At the PBE+U level, tetragonal Eu5Au2Bi (No. 140) shows a ΔEf of -0.7 eV per atom.
At the PBE level, LaYV8B2 (P6/mmm) shows a ΔEf of 0.1 eV per atom.
According to WC, tetragonal FeCo3PdNi3 (No. 115) (remark: doubtful: it includes the strain energy of another functional's geometry) has a ΔEf of 0.0 eV per atom.
At the rev-vdW-DF2 level, rhombohedral Ge2BiSbS5 (No. 160) shows a ΔEf of -0.3 eV per atom.
According to PET-MAD-S 1.6+D3(BJ) (machine-learned potential), In6GaAs7 (R3m) has a ΔEf of -0.4 eV per atom.
According to PBE, orthorhombic Ta3Zr5Si8 (No. 25) has a ΔEf of -0.4 eV per atom.
According to LDA, GaAl3B4N8 (Pmm2) (remark: doubtful: it includes the strain energy of another functional's geometry) has a ΔEf of -0.9 eV per atom.
At the r2SCAN level, monoclinic BaSnS2 (No. 14) (remark: doubtful: it includes the strain energy of another functional's geometry) shows a ΔEf of -1.5 eV per atom.